Calculated properties

[DFT-HSE06] zinc-blende ZnS, V_S-mediated Se_S diffusion, 2+ charge state: migration barrier for 3D percolation = 1.76 eV, highest solute-jump saddle-point energy E_sp = 1.40 eV
[r2SCAN+rVV10 with HSE06 band edges] Al2Ba2CaP4 (C2/m), interstitial H atom, in the growth regime where the defect forms most readily: formation energy (E_F = E_g/2) = 0.91 eV
[DFT-r2SCAN] La2S5Sn(010) surface (Pbam), outermost layer S, subsurface La: γ_surf = 0.83 J m-2
[r2SCAN+rVV10 with HSE06 band edges] bismuth diselenide (C2/m), O-for-Se substitution, 4i site at (0.35, 0, 0.39), under the growth conditions most favorable for the defect: formation energy (E_F = E_g/2) = 0.69 eV
[DFT-HSE06] BaHI3O9 (P21/c), O vacancy, site 4e at 0.23 0.63 0.49: (+2/0) defect level above the top of the valence band = 1.66 eV, (+2/0) defect level below the bottom of the conduction band = 3.08 eV
[DFT-HSE06] Ho2Cu(SO4)2(TeO3)2 (P-1), (011) surface, ending in half a plane of O over half a plane of S2O2, O, half a plane of O and Ho, from the bulk band edges (remark: 4f levels left out): ionization energy = 10.22 eV
[r2SCAN with HSE06 band edges] Bi3In4S10 (P-1), interstitial H atom, in the growth regime where the defect forms most readily: E_f(q = +1, E_F = E_VBM) = 0.11 eV, E_f(q = 0, E_F = E_VBM) = 1.62 eV, E_f(q = -1, E_F = E_VBM) = 2.72 eV
[r2SCAN+rVV10] Ti0.238Zr0.762Te2 (P-3m1), configurationally random alloy: mean Zr–Te NN distance = 2.90 Å, mean Ti–Te NN distance = 2.80 Å
[DFT-r2SCAN] karrooite (MgTi2O5) (Cmcm), (001) surface, ending in MgO over O, from the bulk band edges: ionization energy = 5.58 eV
[r2SCAN+rVV10 with HSE06 band edges] MgCdTe2 (P-4m2), Li on Cd's site, in the growth that favours it most (remark: further charges may be stable): E_f(q = +1, E_F = E_VBM) = 1.13 eV, E_f(q = 0, E_F = E_VBM) = 1.04 eV, E_f(q = -1, E_F = E_VBM) = 1.40 eV
[DFT-HSE06] K4Na2Si6O15 (C2/c), (10-1) surface, ending in K over K, Na, O, O, O and Si, from the bulk band edges: ionization energy = 4.44 eV
[r2SCAN with HSE06 band edges] ordered Mg0.8Hg0.2S (R3m), Mg antisite on the Hg site, in the growth regime where the defect forms most readily (remark: Its formation energy is below zero at every Fermi level, so either the crystal takes up this defect in bulk, or a competing phase that would limit it isn't listed): E_f(q = +2, E_F = E_VBM) = 0.60 eV, E_f(q = +1, E_F = E_VBM) = 0.39 eV, E_f(q = 0, E_F = E_VBM) = -0.15 eV, E_f(q = -1, E_F = E_VBM) = 2.73 eV
[r2SCAN+rVV10] CuRhSr2 (R3m): Rh–Cu nearest-neighbor distance = 2.45 Å, Sr–Cu nearest-neighbor distance = 3.14 Å, Sr–Rh nearest-neighbor distance = 3.14 Å
[DFT-r2SCAN] Ba2CoCu2O2S2(001) surface (I4/mmm), outermost layer half a plane of Cu, subsurface S: calculated forbidden gap width at the crystal surface = 0.93 eV
[DFT-r2SCAN] β-gallium oxide, S-for-O substitution: (+2/0) defect level above the top of the valence band = 0.64 eV
[DFT-r2SCAN] manganese disulfide (Pnnm): net magnetization = 1.00 μB per atom
[r2SCAN+rVV10] RbBiSnS3 (P21/m): calculated energy band gap of an isolated layer = 1.84 eV, calculated E_g,dir (monolayer) = 1.89 eV, calculated monolayer bandgap with SOC = 1.42 eV
[RPA+ on r2SCAN's orbitals] zinc-blende aluminum arsenide, interstitial B diffusion, 1+ charge state: migration energy E_m for 3D transport = 0.42 eV
[r2SCAN+rVV10 with HSE06 band edges] O9Te4 (R-3), Cl-for-O substitution, on the 18f position with (x, y, z) = (0.03, 0.18, 0.9): 0–0 transition energy for hole capture starting from charge state -1 = 2.43 eV, reorganization energy for hole capture by the q = -1 defect = 0.87 eV, mean energy of the phonons coupled to hole capture by a centre of charge -1 = 62 meV, lower bound on the electron–phonon coupling strength (Huang–Rhys S) for hole capture at defect charge -1 = 13.9, classical barrier height E_b for nonradiative h⁺ capture at q = -1 = 0.71 eV, PL band maximum ħω_max for radiative capture of a VBM hole in charge state -1 = 1.57 eV
[r2SCAN+U] Na2Ni(SeO4)2·2H2O(01-2) surface (P-1), outermost layer H, subsurface H, 2 O and Na: offset of occupied surface levels above the VB edge = 0.21 eV, tensile surface stress τ averaged over in-plane directions = 0.4 N/m
[DFT-r2SCAN] HfPdSb (Pnma), dilute Al impurity (remark: it replaces Sb): solution energy at the solubility limit = -0.41 eV, change in volume on solute incorporation = -5.4 Å³ per solute atom
[DFT-HSE06] Ba4Bi2O (I4mm), Gd-for-Ba substitution, Wyckoff 4b, (x, y, z) = (0, 0.5, 0.16) (remark: 4f levels left out): (+1/0) defect level above the top of the valence band = 1.07 eV, (+1/0) defect level below the bottom of the conduction band = 0.00 eV
[DFT-r2SCAN] BaNb0.25Ti0.75O3 (Pm-3m), random alloy: average sphere-integrated spin moment magnitude per Ti atom = 0.05 μ_B
[DFT-r2SCAN] ZnO, Mo migration by the interstitial mechanism, wurtzite, charge +4, unpaired electrons: 2 (remark: In r2SCAN a form with the displaced host atom further from the guest, or the host further rearranged, lies up to 0.8 eV below the lowest compact form; this method missed its lab check): hopping barrier within the (0 0 1) plane = 1.06 eV